{"formula": "AgMnVO4", "sg": "Pnma", "xc": "r2SCAN+U", "average self-force constant of Ag [N/m]": 62, "average self-force constant of Mn [N/m]": 116, "average self-force constant of V [N/m]": 708, "average self-force constant of O [N/m]": 210}
{"formula": "MoCoTeO₆", "sg": "P2₁2₁2, no. 18", "xc": "r2SCAN+U+rVV10 and HSE06", "highest longitudinal-optic (LO) polar mode frequency [cm⁻¹]": 981}
{"formula": "lithium zinc fluorosulphate", "sg": "Pnma, no. 62", "xc": "r2SCAN", "theoretical band gap Eg [eV]": 5.3}
{"formula": "AlFe₂B₂ MAB phase", "case": "at 300 K", "xc": "r2SCAN", "remark": "metallic, and in good metals electrons carry most of the heat; the lattice part leaves out scattering by electrons, so may be too high", "Wiedemann–Franz estimate of the electron thermal conductivity in PBEsol at 300 K [W/(m·K)]": 23, "κL along a [W/(m·K)]": 55, "phonon thermal conductivity along b [W/(m·K)]": 29, "κph ∥ c [W/(m·K)]": 50}
{"formula": "yttrium disulfide", "sg": "C2/m, no. 12", "case": "at 300 K", "xc": "r2SCAN", "cutoff frequency for 50% of the phonon heat transport [cm⁻¹]": 70, "cutoff frequency for 90% of the phonon heat transport [cm⁻¹]": 155}
{"formula": "nickel hexafluoroantimonate", "sg": "P1̄, no. 2", "xc": "r2SCAN+U+rVV10", "formation energy [eV/atom]": -2.4}
{"formula": "KPuO2(CO3)", "sg": "P63/mmc", "xc": "r2SCAN", "distance to the convex hull [meV atom⁻¹]": 0.0, "cohesive energy [eV/atom]": 5.69, "D_calc [g/cm3]": 5.58, "formation enthalpy with spin-orbit coupling [eV/atom]": -2.467}
{"formula": "Cs₃SbO₃", "sg": "P2₁3, no. 198", "xc": "r2SCAN+rVV10", "rms atomic displacement of cesium per Cartesian direction at 0 K [Å]": 0.047, "rms atomic displacement of antimony per Cartesian direction at 0 K [Å]": 0.042, "rms atomic displacement of oxygen per Cartesian direction at 0 K [Å]": 0.073}